Calculated properties

[r2SCAN] monoclinic Nb2WO8 (Cm), spin-restricted: atomic volume = 14.2 Å³ per atom
[r2SCAN+rVV10] rhombohedral BaPb2Sb2 (R3m): net magnetic moment μ = 0.00 μB/atom
[r2SCAN] orthorhombic LiMgVO4 (I212121): density = 2.91 g/cm3, decomposition energy (negative if stable) = 50 meV per atom, atomisation energy per atom = 5.45 eV atom⁻¹
[HSE06] monoclinic Si2O3F2 (Cc): theoretical minimum direct band gap = 8.08 eV
[r2SCAN+rVV10] orthorhombic K2CaHg (Pbcm): density = 2.61 g/cm3, decomposition energy (negative if stable) = 103 meV per atom, atomisation energy per atom = 1.40 eV atom⁻¹, total density of states (TDOS) at E_F = 0.75 per eV per atom
[HSE06] defect chalcopyrite zinc indium telluride: theoretical minimum direct band gap = 1.73 eV [measured: smallest direct gap = 1.87 eV (reflectivity)]
[the Wannier-Mott model (on r2SCAN's masses and permittivity)] orthorhombic digold trioxide (Fdd2): exciton Bohr radius (Wannier-Mott model) = 4.4 angstrom, excitonic binding energy E_B from the Mott–Wannier model = 0.213 eV
[r2SCAN] tetragonal Sr5Hg2Si (I4/mcm): E_f = -0.41 eV atom⁻¹
[r2SCAN+rVV10] orthorhombic Zn2(NH2)F3 (P2221): bulk elastic modulus = 24 GPa
[r2SCAN+rVV10] triclinic Tl9SbTe3S3 (P1): density = 8.27 g/cm3, decomposition energy (negative if stable) = 6 meV per atom, atomisation energy per atom = 2.92 eV atom⁻¹
[r2SCAN, of the electrons alone, at long wavelengths] monoclinic BaHBO2 (P21/c): refr. index = 1.744, birefringence Δn = 0.130
[r2SCAN+rVV10] tetragonal BaCuGa3 (I4mm): E_f = -0.40 eV atom⁻¹